| crystal | case | theory | remark | result |
|---|---|---|---|---|
| amorphous SiO2 with a free OH density of 1.4 nm⁻² | etch step (*O)3Si(OH) + HF(g) + HF(g) → (*O)2SiF(OH) + *OH + HF(g) (HF breaking the Si-O back bond, with a second HF as the proton's relay), initial coordination shell of the reacting Si: 4 O at 1.62, 1.64, 1.64 and 1.66 Å, scissile bond 1.66 Å, supercell area 1.45 nm² | rev-vdW-DF2//r2SCAN+rVV10 | not checked against measurements; one patch of a glass that a learned potential made; one site of one small amorphous model; other bonds change too; the surface is metastable, as it has a lower form | E(separated products) − E(separated reactants) -1.91 eV; reaction energy from separated reactants to adsorbed products -2.47 eV; E_des of the gaseous product 0.56 eV |
| hydroxylated TiO2 (anatase) (001), 4.7 terminal OH/nm^2 | reaction O-H* + TiCl4 → O-TiCl3* + HCl (first ligand exchange), 1.28 nm² surface cell | ωB97M-V//r2SCAN+rVV10 | not checked against measurements | reaction energy from separated reactants to separated products, best site found -0.60 eV |
| reaction Ru(acac)3* + O* → Ru(acac)2* + CH3C(O)2CHC(CH3)O* on Ru(10-15) | acac: acetylacetonate | optB88-vdW//rev-vdW-DF2 | this method puts whole depositions too far uphill | reaction energy for separately adsorbed reactants and products -0.47 eV |
| Al(CH3CH(CH2)CH3)2I* → Al(CH3CH(CH2)CH3)I* + CH3CH(CH2)CH3* on the Al/Sc-terminated Al3Sc(111) surface | - | rev-vdW-DF2 | this method puts whole depositions too far uphill; an adsorbate has partly split | reaction energy for separately adsorbed reactants and products -0.03 eV |